First-principles data

- AlSc [I-4], element: Sc, temperature: 1200, vacancies: 2: PET-OMat, by classical dynamics (remark: an upper limit) log₁₀ D*(Sc) (value or upper bound, 1200 K, 2% Sc vacancies, uMLIP MD) -8.21 cm²/s